At the r2SCAN level, Ti<sub>2</sub>Pd<sub>2</sub>In (space group P4/mbm) shows an absorption cross section per particle volume (C<sub>abs</sub>/V) for a small sphere immersed in water, 400 to 700 nm of 16 μm²/μm³ and an absorption cross section per particle volume (C<sub>abs</sub>/V) for a small sphere immersed in water, 700 to 1350 nm of 4.0 μm²/μm³.

At the r2SCAN level, Ag<sub>5</sub>TeO<sub>5</sub> (space group C2/m) shows an absorption cross section per particle volume (C<sub>abs</sub>/V) for a small sphere immersed in water, 400 to 700 nm of 11 μm²/μm³ and an absorption cross section per particle volume (C<sub>abs</sub>/V) for a small sphere immersed in water, 700 to 1350 nm of 7.4 μm²/μm³.

At the r²SCAN+rVV10 level, GaBi (space group Fmmm) shows an absorption cross section per particle volume (C<sub>abs</sub>/V) for a small sphere immersed in water, 400 to 700 nm of 6.2 μm²/μm³ and an absorption cross section per particle volume (C<sub>abs</sub>/V) for a small sphere immersed in water, 700 to 1350 nm of 1.6 μm²/μm³.

At the r2SCAN level, Ti3Pt3Al2 (space group P63/mcm) shows an absorption cross section per particle volume (C<sub>abs</sub>/V) for a small sphere immersed in water, 400 to 700 nm of 14 μm²/μm³ and an absorption cross section per particle volume (C<sub>abs</sub>/V) for a small sphere immersed in water, 700 to 1350 nm of 3.8 μm²/μm³.

At the r2SCAN level, ZrPd<sub>4</sub>Al<sub>3</sub> (space group R-3m) shows an absorption cross section per particle volume (C<sub>abs</sub>/V) for a small sphere immersed in water, 400 to 700 nm of 23 μm²/μm³ and an absorption cross section per particle volume (C<sub>abs</sub>/V) for a small sphere immersed in water, 700 to 1350 nm of 5.4 μm²/μm³.

At the r²SCAN+rVV10 level, NpTe (space group Fm-3m) shows an absorption cross section per particle volume (C<sub>abs</sub>/V) for a small sphere immersed in water, 400 to 700 nm of 25 μm²/μm³ and an absorption cross section per particle volume (C<sub>abs</sub>/V) for a small sphere immersed in water, 700 to 1350 nm of 8.6 μm²/μm³.

At the r²SCAN+rVV10 level, ScSnTe<sub>3</sub> (space group P2<sub>1</sub>/m) shows an absorption cross section per particle volume (C<sub>abs</sub>/V) for a small sphere immersed in water, 400 to 700 nm of 9.0 μm²/μm³ and an absorption cross section per particle volume (C<sub>abs</sub>/V) for a small sphere immersed in water, 700 to 1350 nm of 4.2 μm²/μm³.

According to r2SCAN, Ta<sub>6</sub>WAl (space group Pm-3) has an absorption cross section per particle volume (C<sub>abs</sub>/V) for a small sphere immersed in water, 400 to 700 nm of 13 μm²/μm³ and an absorption cross section per particle volume (C<sub>abs</sub>/V) for a small sphere immersed in water, 700 to 1350 nm of 3.3 μm²/μm³.